DFT results

gaseous ZrF3(NH2), name: amidotrifluorozirconium by ωB97X-D3(BJ) → center-to-ligand Zr-F separation 1.909 angstrom, r(Zr-N) 2.019 angstrom, narrowest F–Zr–F angle 108 deg, θ_max(F–Zr–F) 114 deg, F-Zr-N bond angle (min.) 108 deg, max. bond angle F-Zr-N 110 deg
gaseous ZrF(OH)3, name: fluorotrihydroxozirconium by ωB97X-D3(BJ) → r(Zr-F) 1.927 angstrom, center-to-ligand Zr-O separation 1.924 angstrom, F-Zr-O bond angle (min.) 108 deg, max. bond angle F-Zr-O 109 deg, O–Zr–O valence angle 110 deg
intermediate complex in the ligand exchange ZrF4 + Al(C2H5)3 → Zr(C2H5)F3 + Al(C2H5)2F in the gas phase, 2S+1 = 1, both reactant-side and product-side bonds present by ωB97X-D3(BJ) → scissile Zr–F bond distance 2.19 angstrom, Mayer bond order (MBO) of the Zr–F bond cleaved during the reaction 0.34, scissile Al–C bond distance 2.03 angstrom, Mayer bond order (MBO) of the Al–C bond cleaved during the reaction 0.73, d(Zr–C) for the bond formed by the reaction 2.60 angstrom, zirconium-carbon bond order from Mayer analysis for the bond that the reaction forms 0.35
gaseous ZrF2(NH2)⁺, singlet, cation of: amidodifluorozirconium by ωB97X-D3(BJ) → center-to-ligand Zr-F separation 1.860 angstrom, r(Zr-N) 1.952 angstrom, F–Zr–F valence angle 121 deg, θ_F-Zr-N 111 deg
gaseous ZrF3(OH), name: trifluoro(hydroxo)zirconium by ωB97X-D3(BJ) → center-to-ligand Zr-F separation 1.909 angstrom, r(Zr-O) 1.905 angstrom, F–Zr–F valence angle 109 deg, θ_F-Zr-O 110 deg
gaseous ZrF4(NHMe2) by PBE0-D3(BJ) → d_Zr-F (central atom-ligand bond) 1.916 angstrom, d_Zr-N (central atom-ligand bond) 2.442 angstrom, central Zr atomic charge from intrinsic atomic orbitals 1.92 e, Bader charge of the central Zr atom 2.78 e
gaseous ZrF2(NMe2), name: (dimethylamido)difluorozirconium by ωB97X-D3(BJ) → center-to-ligand Zr-F separation 1.929 angstrom, r(Zr-N) 2.006 angstrom, F–Zr–F valence angle 126 deg, θ_F-Zr-N 117 deg